First-principles data

Formula, Symmetry, Case, Theory, Remark, top zone-centre optical mode [cm⁻¹]
sodium lithium cadmium oxide (NaLiCdO2), C2/m, ε_biax = +1.5% in the (001) plane, MACE-MPA-0 (machine-learned potential), without LO-TO splitting, 514
RbClF2, C2/m, -, PET-MAD-S 1.6+D3(BJ) (machine-learned potential), without LO-TO splitting, 460
ordered Ta4Al0.5Ga0.5Ge, P422, "biaxially strained by +2.4% in the (001) plane, cell otherwise fixed", DFT (r2SCAN), without LO-TO splitting, 413
VFe4AlSn2, R-3m, -, DFT (r2SCAN), without LO-TO splitting, 307